DFT results

| Formula | Symmetry | System | Method | Remark | Result |
|---|---|---|---|---|---|
| α-AlF3(01-12) at its fivefold site | - | reaction Al* + 3 F* + 2 Zn(C2H5)2(g) → Al vacancy + AlF(C2H5)2(g) + 2 ZnF(C2H5)(g) at a top Al atom (originally bonded to 5 F), 1.92 nm² cell | HSE06-D3(BJ)//r²SCAN+rVV10 | r2SCAN+rVV10 missed its lab check on which materials etch | overall reaction energy per atom removed 6.54 eV |
| HCOOH* + O* → HCOO* + OH* on Ru(0001) (11.8 O/nm² precoverage) | - | 1.02 nm² cell | optB88-vdW//rev-vdW-DF2 | the same calculation in rev-vdW-DF2 missed its lab check on clean surfaces' barriers | activation barrier from the separately adsorbed reactants 0.64 eV; reverse activation barrier from the separately adsorbed products 0.78 eV; energy of the transition state less that on the clean surface, both relative to the gas 1.58 eV |
| gaseous ZrO2 | - | name: zirconium dioxide | ωB97M-V without VV10//ωB97X-D3(BJ) | - | dipole moment 8.12 D |
| RuLaSi | P4/nmm, no. 129 | r2SCAN structure | r²SCAN + Boltzmann transport with a constant mean free path | this method missed its lab check; a component's sign depends on the scattering that is assumed | ordinary weak-field Hall coefficient at 295 K (negative if electron-like) (field along a) 0.357 ×10⁻¹⁰ m³/C; ordinary weak-field Hall coefficient at 295 K (negative if electron-like) (field along c) 2.62 ×10⁻¹⁰ m³/C; ordinary weak-field Hall coefficient at 295 K (negative if electron-like) (averaged over directions) 1.11 ×10⁻¹⁰ m³/C |
| gas-phase reaction Ni(dmap)2 → Ni(dmap) + dmap | - | dmap: 1-dimethylamino-2-propoxo | a collision-limit estimate on ωB97M(2)//PBE0-D3(BJ) | not checked against measurements; a ground state's spin is unsure | log10 of an upper bound on the high-pressure rate constant in s⁻¹ (200 °C) -29.5; log10 of an upper bound on the high-pressure rate constant in s⁻¹ (300 °C) -20.4; log10 of an upper bound on the high-pressure rate constant in s⁻¹ (400 °C) -14.1 |
| a-Si$_2$N$_2$O surface with 1.7 NH$_2$ nm⁻², 3.4 OH nm⁻² and 3.4 NH nm⁻² | - | reaction N-H* + AsH3 → N-AsH2* + H2, 1.18 nm² cell, gas at 10 Pa | transition-state theory on rev-vdW-DF2//r²SCAN+rVV10 | this method missed its lab check on sticking probabilities; its edge-sharing tetrahedra may be unusually reactive; one patch of a glass that a learned potential made; the slab has a lower form; with estimated vibrations | log10 of the rate constant of the reaction from the adsorbed state in s⁻¹ (250 °C) -8.3 |
| amorphous phase of In-Ga-Zn-O with 2:1:1 cation stoichiometry | - | O atom (neighbours Ga at 1.82 Å (which has 4 O), In at 2.08 Å (5 O), In at 2.23 Å (6 O); 3.39 Å from the defect) at an O vacancy (charge 0; the missing O was bonded to 3 In and 1 Zn; nearest metals Zn at 1.7 Å, In at 1.8 Å, In at 2.2 Å, In at 2.6 Å and Zn at 3.5 Å), 1 eV broadening, energy scale calibrated to ZnO's measured peak | LAK with a full core hole on r²SCAN geometries | such values missed their lab check; a learned potential made the glass | onset of the O K-edge absorption (where the cross-section reaches 0.25 Mb) 531.51 eV; centroid of the O K-edge absorption (over 528 to 548 eV) 538.39 eV; peak energy of the O K-edge absorption (1st of 2 peaks) 534.2 eV; peak energy of the O K-edge absorption (2nd of 2 peaks) 537.2 eV |
| a-In-Zn-O (cation ratio In:Zn = 1:1) | - | Zn atom (bonded to 4 O; 3.20 Å from the defect) at an O vacancy (charge +2; the missing O was bonded to 2 In and 2 Zn; nearest metals Zn at 2.1 Å, In at 2.3 Å, In at 2.5 Å, Zn at 3.0 Å and Zn at 3.1 Å) | HSE06 on r²SCAN geometries | such values missed their lab check; a learned potential made the glass; the sign means little, as η is near 1 | quadrupole coupling C_Q of ⁶⁷Zn -22.5 MHz |
| bare Mo(110) | - | reaction Mo(NMe2)4 → Mo(NMe2)3* + NMe2* (Mo(NMe2)4 = tetrakis(dimethylamido)molybdenum) at a full inhibitor layer of bis(dimethylamino)dimethylsilane (bound by SiMe2(NMe2)2 → SiC6H17N2* + ½ H2; 2.0 per nm²), less one molecule per cell,, 1.54 nm² cell | r²SCAN+rVV10 | not checked against measurements; the inhibitors move aside, over an unknown barrier | reaction energy (from the separated reactants to the adsorbed products) -1.94 eV |
| reaction TiCp(NH)Cl2* → Ti(HCl)CpNCl* on N/Ti-terminated TiN(100) | - | - | rev-vdW-DF2 | this method puts whole depositions too far uphill | reaction energy (each species adsorbed separately) 2.73 eV |
| short-circuited metal-ferroelectric-metal capacitor of P4mm PbTiO$_3$(001) with SrO-terminated SrRuO$_3$(001) as the metal | - | 17 cation planes thick, ending in TiO2, cubic perovskite SrRuO3 strained to fit the film, abrupt single-domain model, with Al in place of all the outermost cations at its top interface, polarized toward the top interface, planes counted from the interface that the polarization points away from | r²SCAN+rVV10 | not checked against measurements | density of states at the Fermi level in cation plane 7 3.2e-06 per eV per cation; density of states at the Fermi level in cation plane 8 6.7e-06 per eV per cation; density of states at the Fermi level in cation plane 9 6e-07 per eV per cation; density of states at the Fermi level in cation plane 10 1.2e-06 per eV per cation; density of states at the Fermi level in cation plane 11 9.9e-07 per eV per cation; density of states at the Fermi level in cation plane 12 2.4e-06 per eV per cation |
| isolated neutral P–Sr diatomic system | - | lowest electronic state found, classical scattering by the repulsive part of the potential, by centre-of-mass energy | scalar-relativistic r²SCAN | not checked against measurements | momentum-transfer cross section (at 100 eV) 4.03 Å²; momentum-transfer cross section (at 300 eV) 2.34 Å²; momentum-transfer cross section (at 1000 eV) 1.11 Å²; momentum-transfer cross section (at 3000 eV) 0.521 Å² |